Calculations on Ti on In's site next to a vacancy of In in bixbyite In2O3 [Ia-3] (on the In site with 6 O neighbours at a mean 2.18 Å and the In site with 6 O neighbours at a mean 2.19 Å, net spin 1 μB at charge +1 and 0 μB at charge 0) with HSE06 + one-dimensional multiphonon theory (remark: one charge is never the lowest (negative U); other routes probably dominate; such values missed their lab check badly, and real capture can be far faster) yield a direct nonradiative multiphonon electron capture cross section at room temperature, initial charge state +1 of 3.3e-18 cm², a direct nonradiative multiphonon electron capture cross section at T = 150 K, initial charge state +1 of 1.4e-18 cm², a direct nonradiative multiphonon electron capture cross section at T = 450 K, initial charge state +1 of 4.7e-18 cm², an electron capture coefficient C$_n$ at room temperature by direct multiphonon capture, initial charge state +1 of 8.3e-11 cm³/s and an E$_a$ of the electron capture cross section around 300 K, defect initially in charge state +1 of 0.03 eV. With r2SCAN, we obtain for an In atom (bonded to 5 O; to 6 O without the defect; 2.43 Å from the defect) at an O vacancy (charge 0; the missing O was bonded to 2 In, 1 Ga and 1 Zn; nearest metals In at 2.3 Å, In at 2.4 Å, Zn at 2.5 Å, Ga at 3.0 Å and Zn at 3.2 Å) in a-In–Ga–Zn–O with cation ratio In:Ga:Zn = 2:1:3 (remark: such values missed their lab check, which had only other elements; a learned potential made the glass) a nuclear quadrupole interaction constant C_Q(¹¹⁵In) of 296 MHz and an electric field gradient asymmetry parameter of 0.38.